Calculated properties

MnZnS2 (space group P3m1, #156) was studied in SevenNet-l3i5 (machine-learned potential) (remark: not the ground state), where its cell volume per atom equals 21.3 A^3/atom.